* (1 0 0) CaFePN surface (P4/nmm), slab thickness = 5.4 Å: vdW-DF-cx work function Φ 3.3 eV
* Cs2SnBr4I2 (I4/mmm), point defect V(Sn)⁰, 36-site supercell, all Δμ = 0 relative to the elemental phases: rev-vdW-DF2 (remark: doubtful: it includes the strain energy of another functional's geometry) formation enthalpy 3.4 eV
* intermetallic SrPt3Ga2 (P6/mmm), point defect Sr(Ga)⁰, 36-site supercell, all Δμ = 0 relative to the elemental phases: PET-OMat-S (machine-learned potential) formation enthalpy 2.4 eV
* hafnium molybdenum nitride (HfMoN2) (Pnma), (0 1 0) facet, slab thickness = 7.5 Å: r²SCAN E_surf 2.4 J/m2